{"formula": "clean RuAl(110)", "case": "surface Ru atom (bonded to 6 Al and 4 Ru, and to O and Mo of the adsorbate; level with the adsorbate-free surface's top heavy atom) beside intact adsorbed MoO2Cl2, coverage 1.00 per nm²", "xc": "RPBE ΔSCF on r²SCAN+rVV10 geometries", "remark": "its lab check passed, but had no case like this; partly dissociated, with a bond stretched by over 18%; at best metastable, as a reacted form is lower", "core-level Ru 3d5/2 binding-energy shift (relative to the substrate's own line) [eV]": 0.52}